Simulation summary

* InO4W (Pmn21), spin-paired calculation: DFT-r2SCAN calculated Eg^dir 3.42 eV
* Be2GeO4 (R-3): DFT-r2SCAN D_calc 3.89 g/cc, energy above the convex hull of competing phases -14 meV atom⁻¹, cohesion energy 5.76 eV atom⁻¹; vs lab value: density 3.868 g/cm³ (R-3)
* Pa2Se (P4/nmm): DFT-r2SCAN V/N 24.8 Å3/atom
* (105) CuMn3N4 surface (I4/mmm): DFT-r2SCAN E_surf 1.19 J m-2